DFT results

1. LaI2F [P63/mmc]: r2SCAN+rVV10 energy separation between the two highest valence bands 0.00 eV
2. SrCa2Mg2 [P21/m]: r2SCAN J_s 0.005 T, P(E_F) 14 %
3. Ca3Pt2Sn4 [C2/m]: r2SCAN N(E_F) 0.38 per eV per atom
4. Y₂IrGa₃ [Cm]: r2SCAN number of electrons in occupied 4p states per Ga atom 2.2, occupied Ga 4p band center relative to the Fermi level -2.97 eV
5. Ca₂CuZn₄Ga₃ [P4̄m2]: r2SCAN cell volume per atom 18.4 Å³/atom
6. Hf2RhCu3 [P4mm]: r2SCAN bulk modulus B 160 GPa
7. YMnNi₄ [F4̄3m]: r2SCAN N(E_F) 0.82 per eV per atom
8. C₃HAg₂N₃O₃ [C2/c]: r2SCAN + SOC SOC-induced valence-band spin splitting 0.00 meV, VB spin-splitting coefficient α 0.00 eV Å, conduction-band spin splitting Δ_c 0.00 meV, k-linear conduction-band spin-splitting coefficient 0.00 eV Å
9. K₆MnS₄ [P6₃mc]: r2SCAN+rVV10 shifted to the HSE06 gap refractive index extrapolated to infinite wavelength 1.86, optical permittivity ε_opt 3.47, index of refraction n for 589 nm light 1.95, birefringence Δn at long wavelengths 0.013, birefringence value (Δn) at λ = 589 nm 0.024, ν_d 11
10. La₆Ga₂ON [Fm3̄m]: r2SCAN+rVV10 elastic stiffness constant C11 146 GPa, elastic stiffness constant C12 37.3 GPa, elastic stiffness constant C44 37.5 GPa
11. CoPtBe₂ [Fm3̄m]: r2SCAN small-sphere absorption in water over the 400–700 nm range 15 μm²/μm³, small-sphere absorption in water over the 700–1350 nm range 5.4 μm²/μm³
12. RbK₂UBr₆ [R3]: r2SCAN+U shifted to the HSE06 gap refractive index extrapolated to infinite wavelength 1.66, optical permittivity ε_opt 2.77, index of refraction n for 589 nm light 1.71, birefringence Δn at long wavelengths 0.003, birefringence value (Δn) at λ = 589 nm 0.003, ν_d 19
13. KLiSnSe2 [C2/m]: r2SCAN+rVV10 average Bader charge of K 0.82 e, average Bader charge of Li 0.87 e, average Bader charge of Sn 0.72 e, average Bader charge of Se -1.20 e
14. Sr3Co2O7 [I4/mmm]: r2SCAN average spin moment per Co atom including induced moments 2.35 Bohr magnetons
15. Cs2CdHfS4 [Fddd]: r2SCAN+rVV10 energy above hull (E_hull) 69 meV per atom, cohesive energy per atom 4.20 eV per atom, theoretical density 4.25 g/cc, spin-orbit-corrected formation energy per atom -1.465 eV per atom
16. LaRu₂GaC [Cmcm]: r2SCAN occupied Ga 4s band center relative to the Fermi level -6.98 eV, number of electrons in occupied 4p states per Ga atom 2.2, occupied Ga 4p band center relative to the Fermi level -2.79 eV, number of electrons in occupied 2p states per C atom 2.9, occupied C 2p band center relative to the Fermi level -4.18 eV